r²SCAN predicts that Sr4Ru2O9 in P321 has a computed band gap Eg of 1.45 eV.

HSE06 predicts that KGd(CO3)2 in C2/c, No. 15 has a computed band gap Eg of 6.21 eV.